TiMo3S5Te3 (space group P3m1); rev-vdW-DF2; ΔH_f -0.74 eV per atom
YMn3Si2 (space group P6/mmm, hexagonal); DFT-PBE; magnetization M 0.81 μB per atom
Na2HCl (space group R-3m, rhombohedral), (0001) in-plane biaxial strain of -2.4%, no out-of-plane cell relaxation; PBE0@PBE; calculated band gap 5.95 eV
CsBiTi2O6 (space group P4/mmm, tetragonal); SCAN; electron effective mass 0.83 m_e